First-principles data

| Formula | Functional | Remark | Result |
|---|---|---|---|
| orthorhombic PbBr2(100) with a face-centered cubic Au(100) overlayer, lattice match 3 | r2SCAN+rVV10 | this method failed a lab check: work of separation | ideal work of separation 0.494 J/m² |
| Im-3m W(100) on Pnma PdGe(101) | r2SCAN+rVV10 | - | ideal work of separation 4.11 J/m²; minimum atom–atom distance between film and substrate 2.49 Å; contact potential difference V_CPD -0.315 eV |
| B1 MgO(100) with a cubic ZrN(100) overlayer | r2SCAN+rVV10 | this method failed a lab check: work of separation | ideal work of separation 0.698 J/m² |
| pyrochlore Gd2Ti2O7(110) with a face-centered cubic Au(110) overlayer | r2SCAN+rVV10 | this method failed a lab check: work of separation | ideal work of separation 0.704 J/m² |
| Fm-3m LiCl(100) on I-42d MgSiAs2(001) | r2SCAN+rVV10 | - | ideal work of separation 0.242 J/m²; minimum atom–atom distance between film and substrate 2.44 Å; dipole-induced potential shift at the interface -1.88 eV |
| enargite-type Cu3PSe4(010) with a B1 NaI(100) overlayer | r2SCAN+rVV10 | - | ideal work of separation 0.232 J/m²; minimum atom–atom distance between film and substrate 2.72 Å; dipole-induced potential shift at the interface -0.476 eV |
| B1 LiF(100) with a rhombohedral LiPb(11-20) overlayer, lattice match 2 | r2SCAN+rVV10 | this method failed a lab check: work of separation | ideal work of separation 0.274 J/m² |
| P21/c TaON(100) on Fd-3m C(100) | r2SCAN+rVV10 | - | ideal work of separation 3.41 J/m²; minimum atom–atom distance between film and substrate 1.43 Å; dipole-induced potential shift at the interface -0.568 eV |
| F-43m AlP(110) on P31c Si3N4(10-10) | r2SCAN+rVV10 | - | ideal work of separation 1.84 J/m²; minimum atom–atom distance between film and substrate 1.88 Å; dipole-induced potential shift at the interface 1.01 eV |
| Fm-3m AcH2(111) on Fm-3m NaBr(100), fit 3 | r2SCAN+rVV10 | this method failed a lab check: work of separation | ideal work of separation 0.311 J/m² |
| tetragonal Cu2WS4(001) with an orthorhombic perovskite NaMgF3(010) overlayer | r2SCAN+rVV10 | - | ideal work of separation 0.302 J/m²; minimum atom–atom distance between film and substrate 2.90 Å; dipole-induced potential shift at the interface 0.568 eV |
| Pnma LaScO3(001) on Pnma GdScO3(001), fit 2 | r2SCAN+rVV10 | - | ideal work of separation 3.24 J/m²; minimum atom–atom distance between film and substrate 2.08 Å |